a single Ge vacancy in the near-interface region of GeO2 on (001)-oriented Ge (depth 7.9 Å in Ge (interface 1), site coordinated by 4 Ge) was studied in r2SCAN (remark: one site in one model; one charge is only metastable; a nearby site is lower; a lower state of another sort isn't counted; not converged with the cell's size; the same calculation in HSE06 missed its lab check), where its E(-3/-4) − E_V, with E_V of Ge equals 0.75 eV. interstitial O near the interface of Al2O3 on Ge(001) (0.1 Å into the amorphous Al2O3 from interface 2, the lower (001) face of Ge against Al2O3, bonded to 1 Al + 2 Ge at charge 0, bonded to 2 Ge at charge -2) was studied in HSE06 (remark: one site in one model; one charge is only metastable; includes a wider rearrangement of the stack; its rebonding leaves an atom further out short of a bond; the defect moves or rebonds away from this site; not converged with the cell's size; this method missed its lab check), where its E(0/-1) − E_V, with E_V of Ge equals 1.90 eV, its (0/-1) charge transition level below the CBM of Ge equals -1.23 eV, its Fermi level above the amorphous Al2O3 VBM at which charge states 0 and -1 have equal formation energy equals 4.15 eV, its thermodynamic transition level (0/-1), energy below the conduction band minimum of amorphous Al2O3 equals 1.28 eV, its E(0/-2) − E_V, with E_V of Ge equals 1.17 eV and its (0/-2) charge transition level below the CBM of Ge equals -0.51 eV. an O vacancy with added 2 H near the interface of HfO2 on Ge(001) (0.4 Å into the amorphous HfO2 from interface 1, the upper (001) face of Ge against HfO2) was studied in HISS (remark: one site in one model; one charge is only metastable; the passivant doesn't stay bonded at the defect; includes a wider rearrangement of the stack; an unsure charge correction; the same calculation in HSE06 missed its lab check), where its E(+4/+3) − E_V, with E_V of Ge equals -0.09 eV and its E(+4/+2) − E_V, with E_V of Ge equals -0.19 eV.